First-principles data

Formula	Symmetry	Case	Theory	Result
lanthanum oxide (La4O)	R-3m, rhombohedral	Cl-for-O substitution, substituted fraction x = 1/7	PBEsol	near-Fermi-level density of states (DOS, window half-width ≈ 0.4 eV) 1.086 states/eV per atom
iridium boride (IrB3)	P-6m2, hexagonal	(11-20) slab, thickness t = 8.7 Å	r2SCAN+D3(BJ)+SOC	surface energy per unit area 2.39 J m⁻²